Formula, Case, Method, "Shortest interfacial O–Mo bond, adsorbate O to surface Mo [Å]", Internal O-H bond length of the adsorbate [Å]
OH adsorbed on O-precovered Mo(110) with 6.2 O atoms per nm², slab cell with a surface area of 1.12 nm², rev-vdW-DF2, 2.12, 0.98